According to transition-state theory on rev-vdW-DF2//r²SCAN+rVV10, the reaction Ru(EtCp)2 → C14H17Ru* + H* (by C-H scission; Ru(EtCp)2 = bis(ethylcyclopentadienyl)ruthenium) at a full inhibitor layer of methanesulfonic acid (bound by MeSO3H → CH3SO3* + ½ H2; 5.7 per nm²) on bare Ru(0001) (1.57 nm² cell, gas at 10 Pa) (remark: not checked against measurements; an inhibitor lifts off the surface, over an unknown barrier; includes a rearrangement of the surface; the inhibitors move aside, over an unknown barrier; with estimated vibrations) has a Arrhenius activation energy of the reaction from the adsorbed state (250 °C) of 1.66 eV, a log10 of the rate constant of the reaction from the adsorbed state in s⁻¹ (250 °C) of -3.2, a log10 of the reverse rate constant in s⁻¹ (250 °C) of 7.5 and a log10 of the reaction probability per collision (250 °C) of -15.9. At the transition-state theory on rev-vdW-DF2//r²SCAN+rVV10 level, the reaction O-H* + MoO2Cl2 → O-MoO2Cl* + HCl at a full inhibitor layer of acetylacetone (enol) (bound by Hacac + OH* → C5H7O2* + H2O; 3.6 per nm²) on amorphous Al2O3 with 7.2 OH per nm² (1.11 nm² cell, gas at 10 Pa) (remark: not checked against measurements; one patch of a glass that a learned potential made; the slab has a lower form; with estimated vibrations) shows a Arrhenius activation energy of the reaction from the adsorbed state (400 °C) of 1.16 eV, a log10 of the rate constant of the reaction from the adsorbed state in s⁻¹ (400 °C) of 3.5, a log10 of the reverse rate constant in s⁻¹ (400 °C) of 11.1, a Arrhenius activation energy of desorption of the gaseous product (400 °C) of 0.29 eV, a log10 of the rate constant of desorption of the gaseous product in s⁻¹ (400 °C) of 13.1 and a log10 of the reaction probability per collision (400 °C) of -11.4. According to transition-state theory on ωB97M-V//r²SCAN+rVV10, the reaction N-H* + HfCl4 → N-HfCl3* + HCl at a full inhibitor layer of pivalic acid (bound by tBuCOOH + NH2* → C5H9O2* + NH3; 3.4 per nm²), less one molecule per cell, on amorphous Si3N4 with 4.3 NH2 and 4.3 NH per 100 Å² of surface (1.16 nm² cell, gas at 10 Pa) (remark: not checked against measurements; from a constrained structure, not a true saddle; its edge-sharing tetrahedra may be unusually reactive; one patch of a glass that a learned potential made; the slab has a lower form; the true top may be higher; with estimated vibrations) has a Arrhenius activation energy of the reaction from the adsorbed state (250 °C) of 2.02 eV, a log10 of the rate constant of the reaction from the adsorbed state in s⁻¹ (250 °C) of -6.3 and a log10 of the reaction probability per collision (250 °C) of -8.6. At the transition-state theory on rev-vdW-DF2//r²SCAN+rVV10 level, the reaction Ru(EtCp)2 → C14H17Ru* + H* (by C-H scission; Ru(EtCp)2 = bis(ethylcyclopentadienyl)ruthenium) at a full inhibitor layer of diethyl sulfide (bound by Et2S → C4H9S* + ½ H2; 2.7 per nm²) on clean Cu(111) surface (1.48 nm² cell, gas at 10 Pa) (remark: not checked against measurements; an unconfirmed saddle; the inhibitors move aside, over an unknown barrier; with estimated vibrations) shows a Arrhenius activation energy of the reaction from the adsorbed state (250 °C) of 1.61 eV, a log10 of the rate constant of the reaction from the adsorbed state in s⁻¹ (250 °C) of -1.7, a log10 of the reverse rate constant in s⁻¹ (250 °C) of 8.7 and a log10 of the reaction probability per collision (250 °C) of -15.3. At the transition-state theory on optB88-vdW//r²SCAN+rVV10 level, the reaction [C4H10O3P]* + Ru(tmm)(CO)3 → [C4H10O3P]Ru(tmm)(CO)2* + CO (Ru(tmm)(CO)3 = tricarbonyl(trimethylenemethane)ruthenium) at a full inhibitor layer of butylphosphonic acid (bound by BuPO3H2 + OH* → PC4H10O3* + H2O; 3.4 per nm²) on amorphous SiO2 film surface with an areal OH density of 4.1/nm² (1.45 nm² cell, gas at 10 Pa) (remark: not checked against measurements; an unconfirmed saddle; one patch of a glass that a learned potential made; the slab has a lower form; with estimated vibrations) shows a Arrhenius activation energy of the reaction from the adsorbed state (250 °C) of 1.68 eV, a log10 of the rate constant of the reaction from the adsorbed state in s⁻¹ (250 °C) of -4.2, a log10 of the reverse rate constant in s⁻¹ (250 °C) of 7.3 and a log10 of the reaction probability per collision (250 °C) of -14.6. According to transition-state theory on rev-vdW-DF2//r²SCAN+rVV10, the reaction HfI4 → HfI3* + I* at a full inhibitor layer of acetic acid (bound by AcOH → C2H3O2* + ½ H2; 7.4 per nm²) on clean W(110) surface (1.48 nm² cell, gas at 10 Pa) (remark: not checked against measurements; from a constrained structure, not a true saddle; with estimated vibrations) has a Arrhenius activation energy of the reaction from the adsorbed state (250 °C) of 4.34 eV, a log10 of the rate constant of the reaction from the adsorbed state in s⁻¹ (250 °C) of -29.7 and a log10 of the reaction probability per collision (250 °C) of -44.3. According to transition-state theory on optB88-vdW//r²SCAN+rVV10, the reaction [C2H5S]* + Mo(CO)6 → [C2H5S]Mo(CO)5* + CO at a full inhibitor layer of ethanethiol (bound by EtSH → C2H5S* + ½ H2; 5.9 per nm²), less one molecule per cell, on clean Mo(110) surface (1.54 nm² cell, gas at 10 Pa) (remark: not checked against measurements; from a constrained structure, not a true saddle; with estimated vibrations) has a Arrhenius activation energy of the reaction from the adsorbed state (250 °C) of 1.02 eV, a log10 of the rate constant of the reaction from the adsorbed state in s⁻¹ (250 °C) of 0.5 and a log10 of the reaction probability per collision (250 °C) of -14.4. At the transition-state theory on ωB97M-V//r²SCAN+rVV10 level, the reaction O-H* + HfCp2Me2 → O-Hf(C5H5)2Me* + CH4 (HfCp2Me2 = bis(cyclopentadienyl)dimethylhafnium) at a full inhibitor layer of (dimethylamino)trimethylsilane (bound by SiMe3(NMe2) + H* → SiC3H9* + C2H7N; 2.5 per nm²) on amorphous HfO2 film surface with an areal OH density of 6.7/nm² (1.19 nm² cell, gas at 10 Pa) (remark: not checked against measurements; one patch of a glass that a learned potential made; with estimated vibrations) shows a Arrhenius activation energy of the reaction from the adsorbed state (250 °C) of 2.21 eV, a log10 of the rate constant of the reaction from the adsorbed state in s⁻¹ (250 °C) of -10.0, a log10 of the reverse rate constant in s⁻¹ (250 °C) of -11.0, a Arrhenius activation energy of desorption of the gaseous product (250 °C) of 0.07 eV, a log10 of the rate constant of desorption of the gaseous product in s⁻¹ (250 °C) of 12.3 and a log10 of the reaction probability per collision (250 °C) of -20.3.